{"formula": "ScIn2AlN4", "sg": "Cmmm", "case": "-1% uniaxial strain along [001]", "xc": "r²SCAN", "longest N–X distance (X = first-shell neighbor) [angstrom]": 2.387, "average strain perpendicular to the loading direction [%]": 0.225}
{"formula": "orthorhombic MoYN3", "sg": "Ama2, no. 40", "case": "-1.5% (010) biaxial strain", "xc": "r²SCAN", "longest N–X distance (X = first-shell neighbor) [angstrom]": 2.164, "strain along the (010) plane normal [%]": 1.522}
{"formula": "Be2PN3", "sg": "Cmc21", "xc": "r²SCAN", "longest N–X distance (X = first-shell neighbor) [angstrom]": 1.837}
{"formula": "ZnN6", "sg": "C2", "case": "+3% uniaxial strain along [100]", "xc": "r²SCAN", "longest N–X distance (X = first-shell neighbor) [angstrom]": 1.222, "average strain perpendicular to the loading direction [%]": -1.152}
{"formula": "monoclinic AlBN2", "sg": "Pm, no. 6", "case": "-1.5% (100) biaxial strain", "xc": "r2SCAN+rVV10", "longest N–X distance (X = first-shell neighbor) [angstrom]": 1.589, "strain along the (100) plane normal [%]": 0.600}
{"formula": "orthorhombic Zr3MgN", "sg": "Pmmm, no. 47", "case": "-1.2% strain applied along the [100] axis", "xc": "r²SCAN", "longest N–X distance (X = first-shell neighbor) [angstrom]": 2.241, "average strain perpendicular to the loading direction [%]": 0.217}
{"formula": "orthorhombic In7N3As3Sb", "sg": "Imm2, no. 44", "case": "-2.4% strain applied along the [001] axis", "xc": "r²SCAN", "longest N–X distance (X = first-shell neighbor) [angstrom]": 2.282, "average strain perpendicular to the loading direction [%]": 0.911}
{"formula": "orthorhombic In2ScYN4", "sg": "Pmm2, no. 25", "case": "-1% strain applied along the [001] axis", "xc": "r²SCAN", "longest N–X distance (X = first-shell neighbor) [angstrom]": 2.413, "average strain perpendicular to the loading direction [%]": 0.235}
{"formula": "orthorhombic Al2GaN3", "sg": "Imm2, no. 44", "case": "under 12 GPa pressure", "xc": "r²SCAN", "longest N–X distance (X = first-shell neighbor) [angstrom]": 1.927, "volumetric strain [%]": -5.093}
{"formula": "triclinic C6H4ClNO2", "sg": "P1, no. 1", "case": "under 3 GPa pressure", "xc": "r2SCAN+D3(BJ)", "longest N–X distance (X = first-shell neighbor) [angstrom]": 1.337, "volumetric strain [%]": -12.99}
{"formula": "monoclinic Al2In2N3Sb", "sg": "Pm, no. 6", "case": "+3% (100) biaxial strain", "xc": "r²SCAN", "longest N–X distance (X = first-shell neighbor) [angstrom]": 2.054, "strain along the (100) plane normal [%]": -1.814}